Calculated properties

compound, space group, functional, calculated Eg [eV], experiment
Sn3S4, "C2/m, no. 12", DFT-HSE06, 0.7, -
CoAl5Te3O18, "P42nm, no. 102", DFT-r2SCAN, 1.5, -
UB12, Fm-3m, DFT-r2SCAN, 0.0, "band gap 0 eV (cubic UB12 type, a metal, no gap)"
Pt6AsS11, "P2/m, no. 10", DFT-r2SCAN, 0.0, -
BaLaScZrO6, "Pc, no. 7", DFT-HSE06, 5.1, -
Mo3Si4, "I4/mmm, no. 139", DFT-PBEsol, 0.0, -
Bi3NbO7, "P-1, no. 2", DD-r²SCANH with spin-orbit coupling, 3.7, -
Cs2HgSiSe4, "Fddd, no. 70", DFT-r2SCAN, 2.3, -